{"compound": "α-Zn3P2", "method": "vdW-DF-cx", "remark": "doubtful: it includes the strain energy of another functional's geometry", "ΔH_f [eV atom⁻¹]": -0.1, "experiment": "formation enthalpy = -39.5 kcal/mol (tetragonal, 298 K, from red phosphorus)"}
{"compound": "Zn2HfSiO6", "space_group": "R3, No. 146", "method": "DFT (LDA)", "remark": "doubtful: it includes the strain energy of another functional's geometry", "ΔH_f [eV atom⁻¹]": -2.9}
{"compound": "Cu4Cd2Si2Te5S3", "space_group": "P1, No. 1", "method": "SevenNet-l3i5+D3(BJ) (machine-learned potential)", "ΔH_f [eV atom⁻¹]": -0.2}
{"compound": "In3AsS2", "space_group": "Immm, No. 71", "method": "r²SCAN+SOC", "ΔH_f [eV atom⁻¹]": -0.5}
{"compound": "CoSeS", "space_group": "P213, No. 198", "method": "MACE-MPA-0 (machine-learned potential)", "ΔH_f [eV atom⁻¹]": -0.3}
{"compound": "SnZnTe2", "space_group": "P63mc", "method": "r²SCAN+D3(BJ)", "ΔH_f [eV atom⁻¹]": -0.3}
{"compound": "K2Rh2SeS3", "space_group": "Cm", "method": "DFT (r2SCAN)", "ΔH_f [eV atom⁻¹]": -0.9}
{"compound": "Ca3Ag2AuPSb2", "space_group": "Amm2, No. 38", "method": "DFT-PBEsol", "ΔH_f [eV atom⁻¹]": -0.7}